At the r2SCAN+rVV10 level, Os2ZrSi in Fm-3m shows a density of 13.88 g/cm³ and a cohesive energy of 7.44 eV/atom.
At the PBE level, Cs4HfSe4 in P-42_1c, no. 114 shows a density of 4.21 g/cm³, an energy above competing phases of -22 meV/atom and a cohesive energy of 3.51 eV/atom.
According to r2SCAN, CaPt3B in P4mm, no. 99 has a density of 13.45 g/cm³, a cohesive energy of 5.84 eV/atom and a states at Fermi level of 0.31 per eV per atom.
At the r2SCAN+U level, RbCrO2 in P6_3/mmc, no. 194 shows a density of 5.41 g/cm³.
At the r2SCAN level, CaBe3O4 in C2, no. 5 shows a density of 2.69 g/cm³ and a cohesive energy of 5.94 eV/atom.
According to r2SCAN+U+rVV10, SrMn2O4 in P-1 has a density of 4.70 g/cm³ and an energy above competing phases of 28 meV/atom.
At the r2SCAN level, V4CoOsBe2 in Pm, no. 6 shows a density of 8.42 g/cm³, a cohesive energy of 5.10 eV/atom and a states at Fermi level of 0.59 per eV per atom.
According to r2SCAN, MgZrNi in Fmmm has a density of 5.42 g/cm³, an energy above competing phases of 133 meV/atom, a cohesive energy of 4.19 eV/atom and a states at Fermi level of 0.81 per eV per atom.
According to r2SCAN+U, Mn5Cl12 in P-1, no. 2 has a density of 2.97 g/cm³, an energy above competing phases of 40 meV/atom and a states at Fermi level of 0.37 per eV per atom.
According to r2SCAN, TiFeCo4Si2 in I41/amd has a density of 7.25 g/cm³, an energy above competing phases of 24 meV/atom, a cohesive energy of 5.23 eV/atom and a states at Fermi level of 0.28 per eV per atom.
According to r2SCAN+rVV10, NiICl in I4/m, no. 87 has a density of 4.91 g/cm³, an energy above competing phases of 52 meV/atom and a cohesive energy of 3.24 eV/atom.
At the r2SCAN level, LaCoC2H in Amm2, no. 38 shows a density of 6.65 g/cm³, an energy above competing phases of 50 meV/atom, a cohesive energy of 5.54 eV/atom and a states at Fermi level of 0.14 per eV per atom.